HfV2WO10 (P4) (at 7.5 GPa) was studied in DFT (r2SCAN), where its median energy of the optical transitions equals 5.832 eV.